| Crystal | Symmetry | System | Theory | Result |
|---|---|---|---|---|
| Ta4NbW | #12 | +1.6% biaxial strain parallel to (010) | rev-vdW-DF2 | near-Fermi-level density of states (DOS, window half-width ≈ 0.2 eV) 1.186 states/eV per atom; E_strain 7.924 meV/atom; mean in-plane normal stress in the tension-positive convention 4.262 GPa |
| ruthenium | #223 | - | r²SCAN+rVV10 | near-Fermi-level density of states (DOS, window half-width ≈ 0.2 eV) 1.266 states/eV per atom |
| TaZn | #123 | - | DFT (PBEsol) | near-Fermi-level density of states (DOS, window half-width ≈ 0.2 eV) 0.399 states/eV per atom; average band velocity magnitude at EF 6.782 10⁵ m/s; Voigt–Reuss–Hill shear modulus 78.86 GPa; VRH-averaged elastic modulus E 205.3 GPa; C11 316.3 GPa; C12 95.23 GPa |
| Mo2CSi | #194 | same cell size and shape as Ti2CSi | HSE12 | near-Fermi-level density of states (DOS, window half-width ≈ 0.2 eV) 0.446 states/eV per atom |